First-principles data

Within r²SCAN, Ba3P4O13 (P-1, #2) is found to have a Ba rms displacement from equilibrium along a, ⟨u_a²⟩^(1/2), at 298 K of 0.095 Å, a Ba rms displacement from equilibrium along b, ⟨u_b²⟩^(1/2), at 298 K of 0.109 Å, a u_rms of Ba along c at 298 K of 0.108 Å, a P rms displacement from equilibrium along a, ⟨u_a²⟩^(1/2), at 298 K of 0.088 Å, a P rms displacement from equilibrium along b, ⟨u_b²⟩^(1/2), at 298 K of 0.088 Å and a u_rms of P along c at 298 K of 0.094 Å. Within r²SCAN, NbSr2TlO6 (P21/c, #14) is found to have a Nb rms displacement from equilibrium along a, ⟨u_a²⟩^(1/2), at 298 K of 0.063 Å, a Nb rms displacement from equilibrium along b, ⟨u_b²⟩^(1/2), at 298 K of 0.063 Å, a u_rms of Nb along c at 298 K of 0.063 Å, an O rms displacement from equilibrium along a, ⟨u_a²⟩^(1/2), at 298 K of 0.095 Å, an O rms displacement from equilibrium along b, ⟨u_b²⟩^(1/2), at 298 K of 0.098 Å and a u_rms of O along c at 298 K of 0.098 Å. Within r²SCAN, YLa2SbO7 (Imma, #74) is found to have a La rms displacement from equilibrium along a, ⟨u_a²⟩^(1/2), at 298 K of 0.089 Å, a La rms displacement from equilibrium along b, ⟨u_b²⟩^(1/2), at 298 K of 0.068 Å, a u_rms of La along c at 298 K of 0.084 Å, an Y rms displacement from equilibrium along a, ⟨u_a²⟩^(1/2), at 298 K of 0.065 Å, an Y rms displacement from equilibrium along b, ⟨u_b²⟩^(1/2), at 298 K of 0.061 Å and a u_rms of Y along c at 298 K of 0.064 Å. NiPtIrO6 (P-31c) was studied in r2SCAN+U, where its u_rms of Ni along c at 298 K equals 0.076 Å, its root mean square atomic displacement (Ni, ⊥ c, 298 K) equals 0.067 Å, its u_rms of Pt along c at 298 K equals 0.061 Å, its root mean square atomic displacement (Pt, ⊥ c, 298 K) equals 0.051 Å, its u_rms of Ir along c at 298 K equals 0.061 Å and its root mean square atomic displacement (Ir, ⊥ c, 298 K) equals 0.051 Å. Within r2SCAN+U, CuNiAuO4 (Imma) is found to have a Cu rms displacement from equilibrium along a, ⟨u_a²⟩^(1/2), at 298 K of 0.094 Å, a Cu rms displacement from equilibrium along b, ⟨u_b²⟩^(1/2), at 298 K of 0.089 Å, a u_rms of Cu along c at 298 K of 0.087 Å, a Ni rms displacement from equilibrium along a, ⟨u_a²⟩^(1/2), at 298 K of 0.071 Å, a Ni rms displacement from equilibrium along b, ⟨u_b²⟩^(1/2), at 298 K of 0.071 Å and a u_rms of Ni along c at 298 K of 0.073 Å. UNd3O6Cl3 (P63/m, #176) was studied in r²SCAN, where its u_rms of Cl along c at 298 K equals 0.101 Å and its root mean square atomic displacement (Cl, ⊥ c, 298 K) equals 0.105 Å. Within r²SCAN, Hf2K2O5 (Pnna, #52) is found to have a K rms displacement from equilibrium along a, ⟨u_a²⟩^(1/2), at 298 K of 0.134 Å, a K rms displacement from equilibrium along b, ⟨u_b²⟩^(1/2), at 298 K of 0.130 Å, a u_rms of K along c at 298 K of 0.162 Å, a Hf rms displacement from equilibrium along a, ⟨u_a²⟩^(1/2), at 298 K of 0.066 Å, a Hf rms displacement from equilibrium along b, ⟨u_b²⟩^(1/2), at 298 K of 0.067 Å and a u_rms of Hf along c at 298 K of 0.068 Å. SnP2O6F2 (P-3, #147) was studied in r2SCAN+rVV10, where its u_rms of Sn along c at 298 K equals 0.107 Å, its root mean square atomic displacement (Sn, ⊥ c, 298 K) equals 0.072 Å, its u_rms of P along c at 298 K equals 0.096 Å, its root mean square atomic displacement (P, ⊥ c, 298 K) equals 0.080 Å, its u_rms of O along c at 298 K equals 0.132 Å and its root mean square atomic displacement (O, ⊥ c, 298 K) equals 0.094 Å. Within r2SCAN+rVV10, AlGaMgTe4 (I-4, #82) is found to have a u_rms of Mg along c at 298 K of 0.140 Å, a root mean square atomic displacement (Mg, ⊥ c, 298 K) of 0.128 Å, a u_rms of Ga along c at 298 K of 0.112 Å, a root mean square atomic displacement (Ga, ⊥ c, 298 K) of 0.128 Å, a u_rms of Al along c at 298 K of 0.114 Å and a root mean square atomic displacement (Al, ⊥ c, 298 K) of 0.115 Å. Within r2SCAN+U, V2NiTe2O10 (P-1, #2) is found to have a Ni rms displacement from equilibrium along a, ⟨u_a²⟩^(1/2), at 298 K of 0.072 Å, a Ni rms displacement from equilibrium along b, ⟨u_b²⟩^(1/2), at 298 K of 0.075 Å, a u_rms of Ni along c at 298 K of 0.072 Å, a V rms displacement from equilibrium along a, ⟨u_a²⟩^(1/2), at 298 K of 0.070 Å, a V rms displacement from equilibrium along b, ⟨u_b²⟩^(1/2), at 298 K of 0.067 Å and a u_rms of V along c at 298 K of 0.068 Å. Rb2PO3F (Pnma) was studied in r²SCAN, where its Rb rms displacement from equilibrium along a, ⟨u_a²⟩^(1/2), at 298 K equals 0.141 Å, its Rb rms displacement from equilibrium along b, ⟨u_b²⟩^(1/2), at 298 K equals 0.157 Å, its u_rms of Rb along c at 298 K equals 0.141 Å, its P rms displacement from equilibrium along a, ⟨u_a²⟩^(1/2), at 298 K equals 0.113 Å, its P rms displacement from equilibrium along b, ⟨u_b²⟩^(1/2), at 298 K equals 0.122 Å and its u_rms of P along c at 298 K equals 0.113 Å. Within r²SCAN, laurionite-type PbOHI is found to have a Pb rms displacement from equilibrium along a, ⟨u_a²⟩^(1/2), at 298 K of 0.159 Å, a Pb rms displacement from equilibrium along b, ⟨u_b²⟩^(1/2), at 298 K of 0.140 Å, a u_rms of Pb along c at 298 K of 0.174 Å, an O rms displacement from equilibrium along a, ⟨u_a²⟩^(1/2), at 298 K of 0.139 Å, an O rms displacement from equilibrium along b, ⟨u_b²⟩^(1/2), at 298 K of 0.123 Å and a u_rms of O along c at 298 K of 0.154 Å.